DFT results

Crystal, Symmetry, Case, Method, Remark, Result
anatase (titania), -, Ga dopant on a Ti site (Ga_{Ti}), r2SCAN with HSE06 band edges, -, transition level above valence band (+3/+2) 0.68 eV; transition level below conduction band (+3/+2) 2.96 eV
IrPS, P2_13, Ir-site vacancy (V_{Ir}), DFT-HSE06, further charges may be stable, transition level above valence band (0/-1) 1.43 eV; transition level below conduction band (0/-1) 1.28 eV; transition level above valence band (-1/-2) 1.77 eV; transition level below conduction band (-1/-2) 0.94 eV; transition level above valence band (-2/-3) 2.02 eV; transition level below conduction band (-2/-3) 0.69 eV
Bi6ZnO7(PO4)2, C2, Fe dopant on a Zn site (Fe_{Zn}), r2SCAN with HSE06 band edges, -, transition level above valence band (+2/+1) 0.77 eV; transition level below conduction band (+2/+1) 3.29 eV; transition level above valence band (+1/0) 2.79 eV; transition level below conduction band (+1/0) 1.27 eV; transition level above valence band (0/-1) 3.54 eV; transition level below conduction band (0/-1) 0.51 eV
ordered Hf0.5Zr0.5O2, Pc, "Al dopant on a Zr site paired with a Ga dopant on a Hf site (Al_{Zr}–Ga_{Hf}), ordered alloy", DFT-r2SCAN, the host may rearrange around Al_Zr–Ga_Hf(+1); the host may rearrange around Al_Zr–Ga_Hf(0), transition level above valence band (+1/0) 0.16 eV